gas-phase abstraction Ru(cod)(CO)3 + OH → Ru(cyclo[CH2CH2CHCHCH2CHCHCH])(CO)3 + H2O, cod: 1,5-cyclooctadiene
functional: PW6B95-D3(BJ)//ωB97X-D3(BJ)
remark: the same calculation in ωB97M-V missed its lab check on transition metals' reaction enthalpies
heat of reaction ΔH at 298 K: -143.7 kJ/mol

the gas-phase protolysis AlH(CH3CH(CH3)O)(CH3) + H2 → AlH2(CH3CH(CH3)O) + CH4
functional: PBE0-D3(BJ)//ωB97X-D3(BJ)
heat of reaction ΔH at 298 K: -10.6 kJ/mol

gas-phase reaction of dicarbonyl(cyclopentadienyl)ethylruthenium with HBr to form Ru(C2H5)Br(CO)2 and cyclopentadiene
functional: r2SCAN-D4//ωB97X-D3(BJ)
remark: the same calculation in ωB97M-V missed its lab check on transition metals' reaction enthalpies
heat of reaction ΔH at 298 K: 75.3 kJ/mol

vapor-phase conversion of WOF4 and AlI3 into WOF3I and AlFI2 by exchange of ligands
functional: PBE0-D3(BJ)//ωB97X-D3(BJ)
remark: not checked against measurements
heat of reaction ΔH at 298 K: 7.8 kJ/mol

the gas-phase protolysis TiBr2I2 + HI → TiBrI3 + HBr
functional: r2SCAN-D4//ωB97X-D3(BJ)
remark: the same calculation in ωB97M-V missed its lab check on transition metals' reaction enthalpies
heat of reaction ΔH at 298 K: 11.1 kJ/mol

gas-phase abstraction ScCp2Cl + CH3 → ScCp2 + CH3Cl
functional: PW6B95-D3(BJ)//ωB97X-D3(BJ)
remark: the same calculation in ωB97M-V missed its lab check on transition metals' reaction enthalpies
heat of reaction ΔH at 298 K: 130.0 kJ/mol

O + Si(OCH3)4 → OH + Si(OCH2)(OCH3)3 (abstraction, gas phase)
functional: ωB97M-V//ωB97X-D3(BJ)
heat of reaction ΔH at 298 K: -25.6 kJ/mol
ΔG_rxn (100 °C, 1 bar): -40.2 kJ/mol
ΔG_rxn (200 °C, 1 bar): -44.7 kJ/mol
ΔG_rxn (300 °C, 1 bar): -49.4 kJ/mol
ΔG_rxn (400 °C, 1 bar): -54.3 kJ/mol

the gas-phase protolysis Ti(N(CH3)2)2Cl2 + CH3OH → Ti(N(CH3)2)(CH3O)Cl2 + HN(CH3)2
functional: r2SCAN-D4//ωB97X-D3(BJ)
remark: the same calculation in ωB97M-V missed its lab check on transition metals' reaction enthalpies
heat of reaction ΔH at 298 K: -57.4 kJ/mol